* Na3Mg2BiO6 (space group C2/m), neutral Bi-on-Mg antisite, 36-atom cell, from the pure elements: DFT (PBEsol) formation energy 5.00 eV
* AlCoIrTa (space group #99), neutral Al-site vacancy (V(Al)), 32-atom supercell, elemental reference states: SevenNet-0 (machine-learned potential) formation energy 2.58 eV
* LaRu2Zn2C (space group P4/mmm), neutral C vacancy, 24-atom cell, from the pure elements: DFT (PBEsol) formation energy 1.83 eV
* RhMg2Sr (space group #160), neutral Mg-on-Rh antisite (Mg(Rh)), 32-atom supercell, elemental reference states: HSE06 hybrid DFT (remark: doubtful: it includes the strain energy of another functional's geometry) formation energy 1.94 eV
* Zn2AgPd8 (space group #12), neutral H in an interstitial position (H(i)), 33-atom supercell, elemental reference states: SOGGA (remark: doubtful: it includes the strain energy of another functional's geometry) formation energy -0.44 eV
* In5CaO8 (space group #216), neutral Ca-site vacancy (V(Ca)), 56-atom supercell, elemental reference states: SevenNet-0 (machine-learned potential) formation energy 4.86 eV
* Al2Ga2P3As (space group #1), neutral Ga-on-P antisite (Ga(P)) (site 6 of 6), 32-atom supercell, elemental reference states: DFT-LDA (remark: doubtful: it includes the strain energy of another functional's geometry) formation energy 3.40 eV
* Pd3PtFe4 (space group #65), neutral Pd-site vacancy (V(Pd)) (site 1 of 3), 32-atom supercell, elemental reference states: PET-OMat-S (machine-learned potential) formation energy 2.04 eV
* Li3H3N2 (space group #6), neutral N-site vacancy (V(N)) (4-fold site), 32-atom supercell, elemental reference states: HSE06 hybrid DFT (remark: doubtful: it includes the strain energy of another functional's geometry) formation energy 3.47 eV
* CoPtSe4, neutral Co vacancy in a sheet, 36-atom cell, from the pure elements: HSE06 hybrid DFT (remark: doubtful: it includes the strain energy of another functional's geometry) formation energy 2.03 eV
* Rh3NiB2 (space group C2/m), neutral Ni vacancy, 36-atom cell, from the pure elements: r2SCAN meta-GGA formation energy 0.68 eV
* IrLa6P2Se3 (space group #2), neutral H in an interstitial position (H(i)), 36-atom supercell, elemental reference states: vdW-DF-cx (remark: doubtful: it includes the strain energy of another functional's geometry) formation energy -0.56 eV